| crystal | symmetry | case | theory | remark | isotropic ⁵⁵Mn HFC a_iso [MHz] | dipolar part T of the ⁵⁵Mn hyperfine interaction (A∥ = a_iso + 2T) [MHz] |
|---|---|---|---|---|---|---|
| wurtzite GaN | P6₃mc | complex formed by Zn at the Ga position and Mn at the Ga position, charge 0, spin 3/2, about Cs symmetry, nucleus: Mn with 4 N at 1.81 to 1.94 Å, part of the defect and with the most spin | HSE06 | transition-metal guests' couplings missed their lab check; the orbital term is left out, and may be large | -91.4 | -40.8 |
| hexagonal La2O3 | P-3m1 | Mn on La's site, charge +1, spin 3/2, about Cs symmetry, nucleus: Mn with 4 O at 1.76 to 1.83 Å, part of the defect and with the most spin | r²SCAN on HSE06 geometries | transition-metal guests' couplings missed their lab check; this charge is never the stable one; the orbital term is left out, and may be large | -96.3 | -8.83 |
| C | Fd-3m | Mn on C's site, charge +1, spin 1, about C3v symmetry, nucleus: Mn with 12 C at 1.77 to 2.56 Å, part of the defect and with the most spin | PBEsol on HSE06 geometries | transition-metal guests' couplings missed their lab check; the orbital term is left out, and may be large | -38.9 | 1.14 |
| rutile SnO₂ | - | Mn at the Sn position, charge +1, spin 2, about C2v symmetry, nucleus: Mn with 6 O at 1.85 to 2.05 Å, part of the defect and with the most spin | PBEsol on HSE06 geometries | transition-metal guests' couplings missed their lab check; the orbital term is left out, and may be large | -91.8 | 3.89 |